Simulation summary

[r2SCAN with spin–orbit coupling] Sb2 Se5 Sr2 in Ima2, no. 46: SOC-corrected r2SCAN band gap = 0.43 eV